Task: estimate the DFT-r2SCAN result for thulium nickel germanide (TmNiGe2) (Cmcm, No. 63).
Answer: permittivity at 633 nm (ε1) 3.2 and permittivity at 633 nm (ε2) 16

Q: What does r²SCAN+rVV10 give for calcium lanthanum oxide (CaLa2O2) (I4/mmm, No. 139)?
A: The permittivity at 633 nm (ε1) is -1.2 and the permittivity at 633 nm (ε2) is 3.3.

Task: estimate the DFT-r2SCAN result for the Mg-Zn-In compound Mg4ZnIn7 (P-3m1, No. 164).
Answer: permittivity at 633 nm (ε1) -37 and permittivity at 633 nm (ε2) 25

Task: estimate the DFT-r2SCAN result for the Sr-La compound SrLa7 (Fm-3m, No. 225).
Answer: permittivity at 633 nm (ε1) -12 and permittivity at 633 nm (ε2) 18